Simulation summary

triclinic HgSn3Pb2S6 (P1), point defect Hg_{Pb}^{0} (site 2 of 2), supercell of 36 atoms | HSE06 hybrid DFT | computed widest gap near the Fermi level: 0.749 eV | computed gap between filled and empty levels: 0.749 eV
monoclinic InSeO3F (P2_1/m), point defect H_{O} (2-fold site), 1/12 substitution | HSE06 hybrid DFT | computed widest gap near the Fermi level: 1.991 eV | computed gap between filled and empty levels: 1.991 eV | net spin moment of the cell: 1 μB | largest spin moment on one atom: 0.200 μB
tetragonal ZnCdMg2O4 (P-4m2), point defect Vac_{Zn}^{0}, supercell of 32 atoms | M06-SX | computed widest gap near the Fermi level: 1.710 eV | computed gap between filled and empty levels: 1.710 eV | net spin moment of the cell: 2 μB | largest spin moment on one atom: 0.443 μB
trigonal Ga3N2P (P31m), point defect O_{N} (site 2 of 2), 1/12 substitution | r2SCAN+D3(BJ) | computed widest gap near the Fermi level: 0.597 eV | computed gap between filled and empty levels: 0.000 eV